PET-OMAD-S (machine-learned potential) predicts that half-Heusler NbIrGe (F-43m) (remark: without LO-TO splitting) has an ω_max(Γ) of 213 cm^-1.
GGA-PBEsol predicts that NbVCo2Sb2 (P-4m2) has an atomic volume of 16.6 Å3/atom.
LDA gives rhombohedral Ni3C a mean density of states in a window of roughly ±0.4 eV centred on EF of 0.618 states/eV per atom.
HSE gives V3Nb3Pt2 (R32) (remark: doubtful: it includes the strain energy of another functional's geometry) a formation enthalpy of -0.47 eV/atom.